Formula  Space group  System  Method  Result
InGa3As2Sb2  Amm2  +1.5% biaxial strain in the (010) plane  PBE  E(ε) − E(0) 3.634 meV/atom; ⟨σ∥⟩ (tension positive) 1.435 GPa
RbCdF3  Pm-3m  -2.25% biaxial strain in the (110) plane  CHGNet 0.3.0+D3(BJ) (machine-learned potential)  E(ε) − E(0) 4.164 meV/atom; ⟨σ∥⟩ (tension positive) -1.820 GPa
ordered Ge₁.₅Sn₁.₅N₄  P-6  (0001) in-plane biaxial strain of +2.4%  PBE  E(ε) − E(0) 12.50 meV/atom; ⟨σ∥⟩ (tension positive) 5.856 GPa
LiCaAlF₆  P-31c  (0001) in-plane biaxial strain of -1%  PET-OMAD-S (machine-learned potential)  E(ε) − E(0) 0.799 meV/atom; ⟨σ∥⟩ (tension positive) -1.111 GPa
ordered Cd₀.₅Zn₀.₅S  P3m1  biaxially strained by -4.5% in the (0001) plane, cell otherwise fixed  PET-OMat-S (machine-learned potential)  E(ε) − E(0) 42.38 meV/atom; ⟨σ∥⟩ (tension positive) -7.159 GPa
WCo₇  Pmm2  (100) in-plane biaxial strain of +0.5%  PET-OMat-S (machine-learned potential)  E(ε) − E(0) 0.592 meV/atom; ⟨σ∥⟩ (tension positive) 1.657 GPa
ordered Hf₀.₅Zr₀.₅O₂  Pmmn  biaxially strained by +1.5% in the (001) plane, cell otherwise fixed  PET-OMAD-S (machine-learned potential)  E(ε) − E(0) 8.739 meV/atom; ⟨σ∥⟩ (tension positive) 8.303 GPa
Hf3Zr2S5Te5  P3m1  +1% biaxial strain in the (0001) plane  PBE+D3(BJ)  E(ε) − E(0) 1.664 meV/atom; ⟨σ∥⟩ (tension positive) 1.165 GPa
TiO₂  P3₂21  (0001) in-plane biaxial strain of -0.8%  PBE  E(ε) − E(0) 0.640 meV/atom; ⟨σ∥⟩ (tension positive) -0.538 GPa
BaSrTi₂O₆  Fm-3m  (001) in-plane biaxial strain of +2.4%  PBEsol  E(ε) − E(0) 14.79 meV/atom; ⟨σ∥⟩ (tension positive) 7.812 GPa
ordered Hf₀.₅Ti₀.₅O₂  P2/c  uniaxial strain ε = -1% along [001]  PBE  E(ε) − E(0) 0.915 meV/atom; uniaxial stress σ (positive in tension) -2.375 GPa
orthorhombic SiSe₂  Ibam  (001) in-plane biaxial strain of -0.75%  CHGNet 0.3.0+D3(BJ) (machine-learned potential)  E(ε) − E(0) 0.228 meV/atom; ⟨σ∥⟩ (tension positive) -0.195 GPa